Compound  Symmetry  Theory  Remark  Result
Zr2Hf2Ge3  C2/m  PET-OMAD-S (machine-learned potential)  -  formation energy per atom -0.48 eV atom⁻¹
orthorhombic BiSc<sub>5</sub>Te<sub>4</sub>  Immm  PBEsol  without LO-TO splitting  top zone-centre optical mode 219 1/cm